When W2MoReTe8 (Pm) is calculated with PBE+D3(BJ), the cell length a is 6.282 Å, the b lattice parameter is 3.451 Å, the cell length c is 13.66 Å, the density is 9.399 g/cc, the ⟨dNN⟩ is 2.720 Å and the conventional unit-cell parameter β is 94.27 °. When K2AgGaH6 (Fm-3m) is calculated with GGA-PBEsol, the cell length a is 7.750 Å, the density is 3.736 g/cc, the ⟨dNN⟩ is 2.060 Å, the smallest first-neighbour distance of hydrogen is 1.874 Å and the d_max from H to its first coordination shell is 2.001 Å. As measured, Se (hexagonal (metallic), P3121) at ambient pressure has a density of 4.79 g/cm³. When elemental selenium (Se) (#12) (at 1.5 GPa) is calculated with r²SCAN, the cell length a is 6.833 Å, the b lattice parameter is 3.781 Å, the cell length c is 5.192 Å, the density is 5.869 g/cc, the ⟨dNN⟩ is 2.636 Å and the smallest first-neighbour distance of selenium is 2.613 Å. When Sc2Ta2Al3 (#191) (+1% biaxial strain in the (0001) plane) is calculated with GGA-PBEsol, the cell length a is 5.282 Å, the cell length c is 5.243 Å, the density is 6.983 g/cc, the ⟨dNN⟩ is 2.716 Å, the smallest first-neighbour distance of tantalum is 2.510 Å and the d_max from Ta to its first coordination shell is 3.298 Å. We ran GGA-PBE on Al12Sb3PAs8 (#8) (+0.5% biaxial strain in the (001) plane) and found that its cell length a is 13.75 Å, its b lattice parameter is 12.45 Å, its cell length c is 7.117 Å, its density is 3.655 g/cc, its ⟨dNN⟩ is 2.493 Å and its smallest first-neighbour distance of phosphorus is 2.412 Å. When In2NAs (#160) (+0.8% biaxial strain in the (0001) plane) is calculated with GGA-PBE, the cell length a is 3.969 Å, the cell length c is 39.55 Å, the density is 5.881 g/cc, the ⟨dNN⟩ is 2.352 Å, the smallest first-neighbour distance of arsenic is 2.573 Å and the d_max from As to its first coordination shell is 2.693 Å. We ran GGA-PBE on Ga5Al2P2As5 (#160) (+3% uniaxial strain along [1-100]) and found that its cell length a is 4.095 Å, its cell length c is 68.48 Å, its density is 4.285 g/cc, its ⟨dNN⟩ is 2.448 Å, its smallest first-neighbour distance of aluminum is 2.439 Å and its d_max from Al to its first coordination shell is 2.495 Å. In experiments on unstrained Ti2Ag (MoSi2 type (C11b), I4/mmm), a = 2.95 Å. When Ti2Ag (#139) (+1% biaxial strain in the (001) plane) is calculated with GGA-PBEsol, the cell length a is 2.928 Å, the cell length c is 11.70 Å, the density is 6.742 g/cc, the ⟨dNN⟩ is 2.807 Å, the smallest first-neighbour distance of silver is 2.881 Å and the d_max from Ag to its first coordination shell is 2.928 Å. As measured, unstrained Nb2O5 (phase not stated) has a density of 4.47 g/cm³ (given as specific gravity). We ran r²SCAN on niobia (Nb2O5) (#55) (+1% uniaxial strain along [010]) and found that its cell length a is 5.404 Å, its b lattice parameter is 12.49 Å, its cell length c is 3.546 Å, its density is 3.689 g/cc, its ⟨dNN⟩ is 1.847 Å and its smallest first-neighbour distance of niobium is 1.793 Å. When MoReS3Se (#6) (+3% biaxial strain in the (001) plane) is calculated with PBE+D3(BJ), the cell length a is 5.651 Å, the b lattice parameter is 3.229 Å, the cell length c is 12.09 Å, the density is 6.884 g/cc, the ⟨dNN⟩ is 2.412 Å and the smallest first-neighbour distance of sulfur is 2.367 Å. When Sr4Co6O13 (#42) is calculated with PBE+U, the cell length a is 13.06 Å, the b lattice parameter is 13.10 Å and the cell length c is 9.278 Å. We ran GGA-PBE on InGa3Al2As6 (#5) and found that its cell length a is 13.00 Å, its b lattice parameter is 5.818 Å, its cell length c is 8.242 Å, its density is 4.644 g/cc, its ⟨dNN⟩ is 2.501 Å and its conventional unit-cell parameter β is 108.3 °. When In3Ga3As4Sb2 (#8) is calculated with GGA-PBEsol, the cell length a is 15.80 Å, the b lattice parameter is 4.256 Å, the cell length c is 10.15 Å, the density is 5.552 g/cc, the ⟨dNN⟩ is 2.533 Å and the conventional unit-cell parameter β is 105.9 °. As measured, Nd3MnAlS7 (P63) has a = 9.923, c = 6.07 Å. When Nd3MnAlS7 (P63) is calculated with GGA-PBE, the cell length a is 10.01 Å and the cell length c is 6.138 Å. We ran GGA-PBEsol on Y2ScInN4 (R3m) and found that its cell length a is 3.352 Å, its cell length c is 32.23 Å, its density is 6.252 g/cc, its ⟨dNN⟩ is 2.334 Å, its smallest first-neighbour distance of yttrium is 2.370 Å and its d_max from Y to its first coordination shell is 2.413 Å. We ran GGA-PBE on Dy4Ni9Si4P (#166) and found that its cell length a is 5.159 Å and its cell length c is 33.63 Å. We ran GGA-PBE on ordered Ge0.5Si0.5O2 (#18) (at 4 GPa) and found that its cell length a is 4.220 Å, its b lattice parameter is 4.677 Å, its cell length c is 5.238 Å, its density is 5.290 g/cc, its ⟨dNN⟩ is 1.819 Å and its smallest first-neighbour distance of silicon is 1.791 Å. When Mg4CdZnO6 (#10) (at 8 GPa) is calculated with GGA-PBEsol, the cell length a is 5.204 Å, the b lattice parameter is 2.997 Å, the cell length c is 7.400 Å, the density is 5.339 g/cc, the ⟨dNN⟩ is 2.085 Å and the smallest first-neighbour distance of zinc is 2.152 Å. When PdCo2NiO4 (#10) (-2.25% biaxial strain in the (100) plane) is calculated with GGA-PBE, the cell length a is 4.986 Å, the b lattice parameter is 2.780 Å, the cell length c is 5.883 Å, the density is 7.281 g/cc, the ⟨dNN⟩ is 1.869 Å and the smallest first-neighbour distance of oxygen is 1.841 Å. When CsPtCoF5 (#74) is calculated with PBE+U, the cell length a is 6.802 Å, the b lattice parameter is 7.647 Å and the cell length c is 10.73 Å. When ordered Ta0.5Nb0.5N (#187) is calculated with GGA-PBEsol, the cell length a is 2.950 Å, the cell length c is 5.529 Å, the density is 12.03 g/cc, the ⟨dNN⟩ is 2.193 Å, the smallest first-neighbour distance of tantalum is 2.192 Å and the d_max from Ta to its first coordination shell is 2.192 Å. When Pb3SnS2Se2 (#47) (-1% uniaxial strain along [100]) is calculated with GGA-PBE, the cell length a is 4.261 Å, the b lattice parameter is 6.074 Å, the cell length c is 8.660 Å, the density is 7.130 g/cc, the ⟨dNN⟩ is 3.020 Å and the smallest first-neighbour distance of lead is 3.030 Å. We ran PBE+D3(BJ) on BiSbSeTe2 (R3m) (-0.75% biaxial strain in the (0001) plane) and found that its cell length a is 4.210 Å, its cell length c is 29.77 Å, its density is 7.249 g/cc, its ⟨dNN⟩ is 3.010 Å, its smallest first-neighbour distance of bismuth is 3.038 Å and its d_max from Bi to its first coordination shell is 3.065 Å. When Ni5AgSn2 (#38) (at 5 GPa) is calculated with GGA-PBEsol, the cell length a is 4.264 Å, the b lattice parameter is 5.392 Å, the cell length c is 9.017 Å, the density is 10.23 g/cc and the ⟨dNN⟩ is 2.547 Å.